formula  symmetry  case  theory  remark  result
anatase TiO₂  -  titanium-site bismuth (Bi(Ti)), net spin moment: 1 μB for charge 0, 0 μB for charge -1  HISS + one-dimensional multiphonon theory with HSE06 coupling  one charge is never the lowest (negative U); other routes probably dominate; depends on where the coupling is taken; such values missed their lab check badly, and real capture can be far faster  electron-capture cross section of the 0 charge state at 300 K, direct multiphonon process 2.5e-19 cm²
rutile SnO₂  -  oxygen-site sulfur (S(O)), net spin moment: 1 μB for charge +1, 0 μB for charge 0  DD-r2SCAN + one-dimensional multiphonon theory with HSE06 coupling  one charge is never the lowest (negative U); such values missed their lab check badly, and real capture can be far faster  direct NMP hole capture cross section, 300 K, charge state 0 2.6e-16 cm²
θ-Al₂O₃  C2/m  oxygen-site nitrogen (N(O)), 3-coordinate O site, mean O–Al bond length 1.79 Å, spin-only moments 1 μB (charge 0) and 0 μB (charge -1), charge -1 in a higher-lying local minimum  HSE06 + one-dimensional multiphonon theory  other routes probably dominate; such values missed their lab check badly, and real capture can be far faster  direct NMP hole capture cross section, 300 K, charge state -1 6.7e-19 cm²; direct NMP hole capture cross section, 150 K, charge state -1 6.8e-19 cm²; direct NMP hole capture cross section, 450 K, charge state -1 1.5e-18 cm²; hole trapping coefficient at 300 K via direct multiphonon emission, trap charge state -1 prior to capture 3e-12 cm³/s; thermal activation energy of σp near 300 K, hole capture by the defect in charge state -1 0.03 eV
beta-Si₃N₄  P6₃/m  defect pair of silicon-site titanium and a nitrogen vacancy (Ti(Si)–V(N)), 3-fold Si-coordinated N site, mean distance 1.73 Å, total magnetic moment 1 μB for q = 0 and 0 μB for q = -1  HISS + one-dimensional multiphonon theory with HSE06 coupling  a lower electronic state was found; other routes probably dominate; depends on where the coupling is taken; such values missed their lab check badly, and real capture can be far faster  direct NMP hole capture cross section, 300 K, charge state -1 3.4e-24 cm²
rhombohedral LaAlO₃  R-3c  aluminum vacancy (V(Al)), net spin moment: 1 μB for charge 0, 0 μB for charge -1  HSE06 + one-dimensional multiphonon theory  the same atoms are lower as another defect; one charge is never the lowest (negative U); from an extrapolated curve; near or past the s-wave limit, so it only shows fast capture; such values missed their lab check badly, and real capture can be far faster  direct NMP hole capture cross section, 300 K, charge state -1 6.2e-14 cm²; direct NMP hole capture cross section, 150 K, charge state -1 1.4e-13 cm²; direct NMP hole capture cross section, 450 K, charge state -1 3.8e-14 cm²; hole trapping coefficient at 300 K via direct multiphonon emission, trap charge state -1 prior to capture 4.5e-07 cm³/s; thermal activation energy of σp near 300 K, hole capture by the defect in charge state -1 -0.03 eV
hexagonal La₂O₃  P-3m1  lanthanum-site cobalt (Co(La)), net spin moment: 5 μB for charge +3, 6 μB for charge +2  HSE06 + one-dimensional multiphonon theory  the same atoms are lower as another defect; may be a broken-symmetry spin state; the spin is unsure; the host also self-traps holes; from an extrapolated curve; such values missed their lab check badly, and real capture can be far faster  direct NMP hole capture cross section, 300 K, charge state +2 2.3e-19 cm²; direct NMP hole capture cross section, 150 K, charge state +2 6.8e-21 cm²; direct NMP hole capture cross section, 450 K, charge state +2 1.1e-18 cm²; hole trapping coefficient at 300 K via direct multiphonon emission, trap charge state +2 prior to capture 1.8e-12 cm³/s; thermal activation energy of σp near 300 K, hole capture by the defect in charge state +2 0.11 eV
wurtzite GaN  P6₃mc  defect pair of gallium-site germanium and a nitrogen interstitial (Ge(Ga)–Nᵢ), net spin moment: 2 μB for charge +2, 1 μB for charge +1  DD-r2SCAN + one-dimensional multiphonon theory with HSE06 coupling  the pair isn't bound at some charges; such values missed their lab check badly, and real capture can be far faster  direct NMP hole capture cross section, 300 K, charge state +1 4.7e-20 cm²
zincblende Si₀.₅Ge₀.₅  -  defect pair of silicon-site phosphorus and a silicon vacancy (P(Si)–V(Si)), ordered alloy, total magnetic moment 1 μB for q = 0 and 2 μB for q = -1  HSE06 + one-dimensional multiphonon theory  the spin is unsure; the same atoms are lower as another defect; from an extrapolated curve; other routes probably dominate; such values missed their lab check badly, and real capture can be far faster  electron-capture cross section of the 0 charge state at 300 K, direct multiphonon process 9.4e-22 cm²; electron-capture cross section of the 0 charge state at 450 K, direct multiphonon process 5.4e-20 cm²; Cn (300 K, direct multiphonon capture, defect charge q = 0 before capture) 1.9e-14 cm³/s; activation energy of the electron capture cross-section near 300 K, charge state 0 0.29 eV
β-Ga2O3  C2/m  Au on Ga's site, on the Ga site with 6 O neighbours at a mean 2.00 Å, net spin 0 μB at charge +2 and 1 μB at charge +1  HISS + one-dimensional multiphonon theory with HSE06 coupling  the host also self-traps holes; the repulsion is overstated; such values missed their lab check badly, and real capture can be far faster  direct NMP hole capture cross section, 300 K, charge state +1 1.7e-20 cm²
zincblende GaP  F-43m  phosphorus-site silicon (Si(P)), net spin moment: 1 μB for charge 0, 0 μB for charge -1  HSE06 + one-dimensional multiphonon theory  from an extrapolated curve; near or past the s-wave limit, so it only shows fast capture; such values missed their lab check badly, and real capture can be far faster  direct NMP hole capture cross section, 300 K, charge state -1 6.3e-13 cm²; direct NMP hole capture cross section, 150 K, charge state -1 9.9e-13 cm²; direct NMP hole capture cross section, 450 K, charge state -1 4.7e-13 cm²; hole trapping coefficient at 300 K via direct multiphonon emission, trap charge state -1 prior to capture 9.1e-06 cm³/s; thermal activation energy of σp near 300 K, hole capture by the defect in charge state -1 -0.02 eV
CuAu-I ordered InGaAs2  P-4m2  Ru on Ga's site, net spin 0 μB at charge +1 and 1 μB at charge 0  HISS + one-dimensional multiphonon theory with HSE06 coupling  from an extrapolated curve; other routes probably dominate; such values missed their lab check badly, and real capture can be far faster  electron-capture cross section of the +1 charge state at 300 K, direct multiphonon process 7.4e-18 cm²
4H-SiC  P6₃mc  defect pair of silicon-site magnesium and a silicon vacancy (Mg(Si)–V(Si)), on a hexagonal Si lattice site and a quasi-cubic Si lattice site, respectively, total spin moment 2 μB in the -2 charge state and 3 μB in the -3 charge state  HSE06 + one-dimensional multiphonon theory  the same atoms are lower as another defect; the spin is unsure; may be a broken-symmetry spin state; the pair isn't bound at some charges; other routes probably dominate; such values missed their lab check badly, and real capture can be far faster  electron-capture cross section of the -2 charge state at 300 K, direct multiphonon process 2.1e-23 cm²; electron-capture cross section of the -2 charge state at 150 K, direct multiphonon process 1.2e-24 cm²; electron-capture cross section of the -2 charge state at 450 K, direct multiphonon process 1.2e-22 cm²; Cn (300 K, direct multiphonon capture, defect charge q = -2 before capture) 4.1e-16 cm³/s; activation energy of the electron capture cross-section near 300 K, charge state -2 0.11 eV
c-Si  -  defect pair of aluminum at a substitutional site and gallium at a substitutional site (Al(Si)–Ga(Si)), net spin moment: 0 μB for charge 0, 1 μB for charge -1  HSE06 + one-dimensional multiphonon theory  from an extrapolated curve; other routes probably dominate; such values missed their lab check badly, and real capture can be far faster  direct NMP hole capture cross section, 300 K, charge state -1 6.4e-15 cm²; direct NMP hole capture cross section, 150 K, charge state -1 3.6e-15 cm²; direct NMP hole capture cross section, 450 K, charge state -1 1.1e-14 cm²; hole trapping coefficient at 300 K via direct multiphonon emission, trap charge state -1 prior to capture 1e-07 cm³/s; thermal activation energy of σp near 300 K, hole capture by the defect in charge state -1 0.03 eV
2H-AlN  -  defect pair of aluminum-site gallium and an aluminum vacancy (Ga(Al)–V(Al)), net spin moment: 3 μB for charge 0, 2 μB for charge -1  HSE06 + one-dimensional multiphonon theory  the carrier changes its orbital on the way; other routes probably dominate; such values missed their lab check badly, and real capture can be far faster  direct NMP hole capture cross section, 300 K, charge state -1 3.8e-19 cm²; direct NMP hole capture cross section, 150 K, charge state -1 4e-19 cm²; direct NMP hole capture cross section, 450 K, charge state -1 6.8e-19 cm²; hole trapping coefficient at 300 K via direct multiphonon emission, trap charge state -1 prior to capture 3.5e-12 cm³/s; thermal activation energy of σp near 300 K, hole capture by the defect in charge state -1 0.02 eV
monoclinic ZrO₂  P2₁/c  zirconium-site niobium (Nb(Zr)), net spin moment: 0 μB for charge +1, 1 μB for charge 0  HSE06 + one-dimensional multiphonon theory  near or past the s-wave limit, so it only shows fast capture; such values missed their lab check badly, and real capture can be far faster  electron-capture cross section of the +1 charge state at 300 K, direct multiphonon process 4.2e-14 cm²; electron-capture cross section of the +1 charge state at 150 K, direct multiphonon process 6.8e-14 cm²; electron-capture cross section of the +1 charge state at 450 K, direct multiphonon process 3.7e-14 cm²; Cn (300 K, direct multiphonon capture, defect charge q = +1 before capture) 2.8e-07 cm³/s; activation energy of the electron capture cross-section near 300 K, charge state +1 -0.01 eV
cubic ZnSe  -  hydrogen in an interstitial position (Hᵢ), net spin moment: 1 μB for charge 0, 0 μB for charge -1  HISS + one-dimensional multiphonon theory with HSE06 coupling  one charge is never the lowest (negative U); one vibration describes it poorly; from an extrapolated curve; other routes probably dominate; such values missed their lab check badly, and real capture can be far faster  direct NMP hole capture cross section, 300 K, charge state -1 1.1e-15 cm²